DFT results

InGaZnO4 in a low-density amorphous state at 4.75 g/cm³, O atom (bonded to 3 In and 1 Zn at 2.05 to 2.61 Å), defect-free quenched configuration #8 by r2SCAN with semicore states (remark: such values missed their lab check; a learned potential made the glass) => nuclear quadrupole coupling constant C_Q of ¹⁷O -2.78 MHz